First-principles data

[PBEsol ΔSCF on r²SCAN+rVV10 geometries] bare C54-TiSi2(001), W atom (bonded to 5 Cl, and to 2 Si and 2 Ti of the surface) of intact adsorbed WCl5, coverage 0.64 per nm² (remark: not checked against measurements; the thin slab distorts; the surface is metastable, as it has a lower form; at best metastable, as a reacted form is lower; about the mean of a spin-split line; less sure for a transition metal in a compound): core-level W 4f7/2 binding-energy shift (relative to W bonded to 6 F in gaseous WF6, after adding the adsorbate-free surface's work function) = -9.64 eV
[r²SCAN ΔSCF on r²SCAN+rVV10 geometries] bare (110)-oriented molybdenum surface, W atom (in C10H24N3W; bonded to 3 N, and to Mo of the surface) of reacted W(NtBu)2(NMe2)2 (split into C10H24N3W (on Mo) and C2H6N (on Mo)), adsorbed at an areal density of 0.65/nm² (remark: not checked against measurements; other products may be lower; less sure for a transition metal in a compound): core-level W 4f7/2 binding-energy shift (relative to W bonded to 4 N in gaseous W(NtBu)2(NMe2)2, after adding the adsorbate-free surface's work function) = -1.57 eV, initial-state part of the W 4f7/2 shift (relative to W bonded to 4 N in gaseous W(NtBu)2(NMe2)2, after adding the adsorbate-free surface's work function) = 1.12 eV, final-state (screening) part of the W 4f7/2 shift (relative to W bonded to 4 N in gaseous W(NtBu)2(NMe2)2, after adding the adsorbate-free surface's work function) = -2.69 eV
[HSE06 ΔSCF on r²SCAN+rVV10 geometries] hydroxylated (0001) slab of hexagonal La2O3 (OH coverage: 10.0 nm⁻²), W atom (in F5W; bonded to 5 F, and to 2 O of the surface) of the adsorbed product of the step O-H* + WF6 → O-WF5* + HF, adsorbed at an areal density of 0.83/nm² (remark: not checked against measurements; one of several forms of this termination; the surface is metastable, as it has a lower form; the product may have lower forms; a little less sure, as it converged slowly; less sure for a transition metal in a compound): core-level W 4f7/2 binding-energy shift (relative to W bonded to 6 F in gaseous WF6) = -6.38 eV
[r²SCAN ΔSCF on r²SCAN+rVV10 geometries] bare W(110), W atom (in F3W; bonded to 3 F, and to 2 W of the surface) of the adsorbed product of the step WF4* → WF3* + F* (earlier: WF6 dissociates at its bond to F, then the fragment gives F to the face), coverage 0.88 per nm² (remark: not checked against measurements; the product may have lower forms; less sure for a transition metal in a compound): core-level W 4f7/2 binding-energy shift (relative to W bonded to 6 F in gaseous WF6, after adding the adsorbate-free surface's work function) = -8.99 eV, initial-state part of the W 4f7/2 shift (relative to W bonded to 6 F in gaseous WF6, after adding the adsorbate-free surface's work function) = -4.62 eV, final-state (screening) part of the W 4f7/2 shift (relative to W bonded to 6 F in gaseous WF6, after adding the adsorbate-free surface's work function) = -4.37 eV
[PBEsol ΔSCF on r²SCAN+rVV10 geometries] bare (110)-oriented tantalum surface, W atom (in F4W; bonded to 4 F, and to Ta of the surface) of reacted WF6 (split into F4W (on Ta) and 2 × F (on Ta)), adsorbed at an areal density of 0.81/nm² (remark: not checked against measurements; other products may be lower; less sure for a transition metal in a compound): core-level W 4f7/2 binding-energy shift (relative to W bonded to 6 F in gaseous WF6, after adding the adsorbate-free surface's work function) = -7.96 eV
[HSE06 ΔSCF on r²SCAN+rVV10 geometries] α-cristobalite SiO2(101) slab with single (Q3) silanols at a coverage of 4.9 nm⁻², W atom (bonded to 2 O and 2 Cl, and to O of the surface) of intact adsorbed WO2Cl2, adsorbed at an areal density of 0.61/nm² (remark: not checked against measurements; less sure for a transition metal in a compound): core-level W 4f7/2 binding-energy shift (relative to W bonded to 2 O and 2 Cl in gaseous WO2Cl2) = -0.65 eV